When Si on Hf's site next to Zr on Hf's site in monoclinic HfO2 (P21/c) (charge -1, C1 symmetry) is calculated with PBEsol at r2SCAN's lattice, the mean Si–O distance (defect Si to 3 O neighbours) is 1.702 Å.